Computed values

compound, space group, theory, remark, formation energy [eV/atom]
Ti2HfZn intermetallic, I4/mmm, HSE06 hybrid DFT, doubtful: it includes the strain energy of another functional's geometry, 0.0